With transition-state theory on r²SCAN+rVV10 (no better than guessing on published processes), we obtain for the initial uptake of tricarbonyl(trimethylenemethane)ruthenium with no inhibitor on bare Ru(0001) versus amorphous Si2N2O with 1.7 NH2, 3.4 OH and 3.4 NH per nm² (precursor at 10 Pa) (remark: this method missed its lab check on sticking probabilities; first steps on ideal surfaces, not a film's selectivity; one patch of a glass that a learned potential made; the limits are for a further step that takes 1 s or no time; the slab has a lower form; this approach missed its lab check on selectivity; uptake on Ru(0001) may be too high) a lower limit of log10 r_uptake(Ru(0001)) − log10 r_uptake(Si2N2O) at 150 °C of 9.1, a lower limit of log10 r_uptake(Ru(0001)) − log10 r_uptake(Si2N2O) at 250 °C of 8.3, a lower limit of log10 r_uptake(Ru(0001)) − log10 r_uptake(Si2N2O) at 350 °C of 7.7, an orders of magnitude by which uptake on Ru(0001) is faster than on Si2N2O at 150 °C, upper limit of 12.5, an orders of magnitude by which uptake on Ru(0001) is faster than on Si2N2O at 250 °C, upper limit of 13.6 and an orders of magnitude by which uptake on Ru(0001) is faster than on Si2N2O at 350 °C, upper limit of 12.3.